DFT results

neutral complex [Pb(C₂H₃O₂)(OH)(H₂O)] in water, roughly seesaw, singlet, ligand bound by 2 carboxyl O; ligand, in any protonation state: acetate by ωB97M-V/SMD//B3LYP-D4 with 12 explicit outer waters -> net intrinsic atomic orbital charge of the outer-sphere water molecules -0.21 e
amorphous Ga-Zn oxide (Ga:Zn = 5:1), O atom (bonded to 2 Ga and 1 Zn at 1.82 to 1.88 Å), defect-free, quenched sample 7 by r2SCAN (remark: such values missed their lab check; a learned potential made the glass) -> oxygen-17 quadrupolar coupling C_Q 5.94 MHz, EFG tensor asymmetry 0.43
amorphous In-Ga-O with In:Ga = 1:5, O atom (bonded to 1 In and 2 Ga at 1.87 to 2.16 Å) (the lower in coupling of 2 such), defect-free, melt-quenched sample 7 by r2SCAN (remark: such values missed their lab check; a learned potential made the glass) -> oxygen-17 quadrupolar coupling C_Q -5.42 MHz, EFG tensor asymmetry 0.86
Br adsorbed on clean Ag(111), coverage 10.4 nm⁻², reaction HBr(g) → Br(surface) + 1/2 H2(g), 0.86 nm² surface cell by r2SCAN+rVV10 (remark: this method missed its lab check; a rebuilt layer, which a real surface needn't reach) -> mean reaction energy between zero coverage and this coverage -0.91 eV
cubic diamond (C), aluminum-vacancy complex (Al(C)–V(C)), charge -1, spin 1, about D3d symmetry, nucleus: C with 4 C at 1.51 to 1.55 Å, 1.51 Å from the atom with the most spin, mean of 12 alike by PBEsol on HSE06 geometries -> ¹³C Fermi contact term a -1.85 MHz, axial component b of the carbon-13 hyperfine tensor (A∥ = a + 2b) 0.84 MHz, net unpaired spin inside the atomic Voronoi polyhedron 0.010 electrons
(101) surface of α-cristobalite SiO₂ with a single-silanol density of 4.9 nm⁻², O atom (in CH5O3Si; bonded to 2 O) of the adsorbed product of the step O-SiH2Me* + O3 → O-SiHMe(OOOH)* (earlier: SiH3Me binds at O-H and loses H as H2), surface coverage 0.61 nm⁻² by r2SCAN on r2SCAN+rVV10 geometries (remark: the product may have lower forms) -> ground-state Bader charge of O -0.04 e
aqueous oxidation of the Si-H bond of SiH(CH3)2-H (a cluster model of hydrogen-rich SiC or SiCO) by peracetic acid, oxidation in a single elementary step, 1 molar etchant, 3 more waters included explicitly by ωB97M-V/C-PCM//B3LYP-D4 (remark: this method missed its lab check; the change with temperature is unreliable; B3LYP-D4 and ωB97M-V disagree, so the saddle may be misplaced; probably too high, as this functional overestimates saddles with a long O-O bond) -> log10 of the per-bond transition state theory rate in s⁻¹ at 80 °C in 1 M etchant -9.7
V_S–H complex near the a-HfO₂/1L-MoS₂ interface, defect depth 1.5 Å from interface 1, host monolayer MoS₂ by HSE06+D3(BJ) (remark: one site in one model; the passivant doesn't stay bonded at the defect; a broken-symmetry spin state; its depth differs with its charge) -> net spin moment, q = 0 1 Bohr magnetons, shortest bond length of the H atom, to O, charge state 0 0.969 Å, q_IAO(H), charge state 0 0.35 e, Hirshfeld spin on the main spin-bearing atom, Mo, q = 0 0.64 Bohr magnetons
2H-AlN, carbon–zinc defect pair (C(N)–Zn(Al)), charge -1, spin 1/2, about C3v symmetry, nucleus: Al with 4 N at 1.89 to 1.93 Å, 2.86 Å from the atom with the most spin by PBEsol on HSE06 geometries -> quadrupole coupling constant CQ(²⁷Al) 3.94 MHz, net unpaired spin inside the atomic Voronoi polyhedron 0.006 electrons
amorphous Zr2Al2O7, reaction Al-O + H2 → Al-H + H-O of one molecule with one Al-O bond, at one 2.08 Å bond picked as typical, with the attacked Al bonded to 5 O, and the leaving O to 2 Al and 2 Zr at angles of 91°, 94° and 109° to the bond, with the molecule beside it, before it reacts by r2SCAN+rVV10 (remark: a learned potential made the glass) -> Bader atomic charge Q of the attacked aluminum centre 2.47 e, Bader charge q(O) of the leaving atom -1.44 e, q_Bader(attacking H of the molecule) -0.04 e, QTAIM charge of the transferred H atom 0.00 e
a-InGaZnO₄ at a low density of 5.24 g/cm³, O atom (neighbours Ga at 1.79 Å (which has 4 O), Ga at 1.92 Å (5 O), In at 2.23 Å (4 O); 3.41 Å from the defect) at an O vacancy with one H 3.9 Å away (charge 0; as H on metal; the missing O was bonded to 1 In, 2 Ga and 1 Zn; the metals nearest to the vacant site are In at 2.0 Å, Zn at 2.3 Å, Zn at 2.4 Å, In at 2.6 Å and Zn at 3.5 Å) by HSE06 on r2SCAN geometries (remark: not checked against measurements; a learned potential made the glass; it may ionize in a larger cell; this form is never the stable one in HSE06) -> ¹⁷O isotropic hyperfine coupling constant -45.5 MHz, ¹⁷O HFC tensor principal value of least magnitude -38.2 MHz, intermediate-magnitude principal value of the ¹⁷O hyperfine tensor -38.5 MHz, principal ¹⁷O HFCC (largest in magnitude) -59.9 MHz
polar Pca2₁ ZrO₂ containing In on 6.25% of cation sites together with compensating O-site vacancies on 1.56% of O sites, ε = 0% (biaxial), (001) film, Zr₃₀In₂O₆₃ SQS supercell, uniform P reversal, spacer and polar layers trading places by LDA (remark: not checked against measurements) -> energy barrier for polarization reversal 34.9 meV per formula unit, energy offset of the reversed-polarization state from the starting state, without dopant migration 11.6 meV per formula unit, ferroelectric polarization Ps along c, half of the total reversal 2P_s 52.1 μC cm⁻²
amorphous Ga-Zn oxide (Ga:Zn = 2:1), O atom (bonded to 2 Ga and 2 Zn at 1.88 to 2.24 Å), defect-free, quenched sample 6 by HSE06 on r2SCAN geometries (remark: such values missed their lab check; a learned potential made the glass) -> oxygen-17 quadrupolar coupling C_Q -2.93 MHz
wurtzite GaN, substitutional strontium impurity at the gallium site (Sr(Ga)), charge +1, spin 1, about Cs symmetry, nucleus: N with 3 Ga at 1.96 to 1.99 Å and 1 Sr at 2.34 Å, with the most spin, mean of 2 alike by r2SCAN on HSE06 geometries -> ¹⁴N nuclear quadrupole coupling constant 3.02 MHz, net unpaired spin inside the atomic Voronoi polyhedron 0.690 electrons
GaN in the flat-layer P6_3/mmc-type hexagonal structure (planarity imposed), with Mg on 12.5% and W on 4.17% of cation sites, stress-free, Ga₄₀Mg₆W₂N₄₈ SQS supercell, one configuration by PBEsol (remark: the same calculation in HSE06 missed its lab check) -> calculated Eg (counting any defect levels) 1.26 eV
clean Si(001)-2×1, strained by −1.5% in its plane, neutral As atom on Si's site, 2.29 nm² supercell by r2SCAN+rVV10 (remark: a carrier lies partly on the slab's underside) -> mean length of the As atom's bonds to the host (in the top atomic layer) 2.41 Å, mean length of the As atom's bonds to the host (in the second atomic layer) 2.42 Å, mean length of the As atom's bonds to the host (in the third atomic layer (between the dimer rows)) 2.43 Å, mean length of the As atom's bonds to the host (in the third atomic layer (under a dimer row)) 2.38 Å, mean length of the As atom's bonds to the host (in the fourth atomic layer (between the dimer rows)) 2.43 Å, mean length of the As atom's bonds to the host (in the fourth atomic layer (under a dimer row)) 2.39 Å